Computed values

## β-Si$_{3}$N$_{4}$(0001) covered with NH$_{2}$ (6.0 nm⁻²) and NH (6.0 nm⁻²), band of the symmetric N-H stretch of weakly hydrogen-bonded NH2 bonded to Si (2 modes per cell) at the reacting site before the step N-H* + SiMe2(NMe2)2 → N-SiMe2(NMe2)* + HNMe2, 1.5 nm² cell
rev-vdW-DF2 results
mean length of the stretching bonds: 1.021 Å

## OH-terminated α-Al$_{2}$O$_{3}$(0001) with 15.3 bridging OH nm⁻², band of the Al-O stretch of OH bonded to two Al and Hf (mixed with the motion of the slab's own bonds; skeletal bend at Al bonded to six O; one mode per cell) at the reacting site before the step O-HfCl3* + H2O → O-HfCl2(OH)* + HCl (earlier: HfCl4 binds at O-H and loses Cl as HCl), 1.4 nm² cell
r2SCAN+rVV10 results
mean length of the stretching bonds: 1.860 Å
Cartesian force constant between the bond's two atoms (along the bond): 7.1 eV/Å²

## In$_{2}$O$_{3}$(111) (bixbyite, hydroxylated, 3.4 bridging OH/nm²), band of the O-H stretch of OH bonded to Hf and In (one mode per cell) at the reacting site after the step O-H* + HfCl4 → O-HfCl3* + HCl, 1.8 nm² cell
r2SCAN+rVV10 results
remark: the product may have lower forms
mean length of the stretching bonds: 0.965 Å
Cartesian force constant between the bond's two atoms (along the bond): 48.4 eV/Å²

## hydroxyl-terminated monoclinic HfO$_{2}$($\bar{1}$11) with 2.3 terminal and 2.3 bridged OH per nm², band of the Hf-O stretch of OH bonded to Hf (one mode per cell) at the reacting site after the step O-H* + HfI4 → O-HfI3* + HI, 1.3 nm² cell
r2SCAN+rVV10 results
remark: the product may have lower forms
mean length of the stretching bonds: 1.977 Å
Cartesian force constant between the bond's two atoms (along the bond): 16.4 eV/Å²